Crystal  Space group  System  Theory  Result
BiGa₁₅N₁₆  Im3̄m, #229  -  r2SCANh  calculated energy band gap 0.00 eV
Ti4MoC4  I4/m  -  r2SCAN  magnetic moment 0.00 μB per atom
Cu₇Au₅  P4/mmm, #123  (112) surface plane  r2SCAN  surface formation energy 1.26 J/m^2
PbSe₃  P2₁/m, #11  -  r2SCAN+rVV10  atomic volume 29.5 Å3/atom
K₃AuSi₄  Pmmn, #59  -  r2SCAN  formation energy from the elements -0.21 eV/atom
Hg₃In₂Se₆  R3, #146  -  the study of doping limits (r2SCAN+rVV10, against HSE06's band edges)  n-type doping limit below the conduction band minimum -0.18 eV; p-type doping limit above the VBM 0.69 eV; lesser of the p-type doping limit above EV and the n-type doping limit below EC -0.18 eV
RuBe3  I4/mmm  (211) surface  r2SCAN  surface formation energy 2.59 J/m^2
BaMg₂P₂  P3̄m1, #164  (112̄0) surface plane, against: water  band alignment (HSE06, as a correction to r2SCAN+rVV10)  energy difference EC − E(H⁺/H₂) at pH 7 (HSE06, vacuum scale) 1.43 eV; HSE06 driving force for water oxidation at pH 7 -0.88 eV; min(HER margin, OER margin) at pH = 7 from HSE06 -0.88 eV
Zr2Ni6Si  C2/m  -  r2SCAN  atomic volume 12.7 Å3/atom
Pd₄Cu  I4/m, #87  -  r2SCAN  atomic volume 14.3 Å3/atom
Zr₄Cd₂O  C2/m, #12  -  r2SCAN  formation energy from the elements -0.88 eV/atom
Pd₃Se₄  Fd3̄m, #227  (311) surface plane  RPBE  work function 5.19 eV
monoclinic AlNbO₄  -  cadmium replacing aluminum  r2SCAN, against HSE06's band edges  acceptor transition level relative to the valence band maximum 1.70 eV; trap depth of the deepest defect level, relative to the nearest band edge 1.70 eV
La₃Cu₄Ge₄  Immm, #71  -  r2SCAN+rVV10  magnetic moment 0.00 μB per atom
MgSnN₂  Pna2₁, #33  -  r2SCAN  shear modulus of elasticity 67 GPa; tensile modulus 171 GPa
CdAlSbTe  R3m, #160  -  the study of doping limits (r2SCAN+rVV10, against HSE06's band edges)  n-type doping limit below the conduction band minimum 0.40 eV; p-type doping limit above the VBM 0.29 eV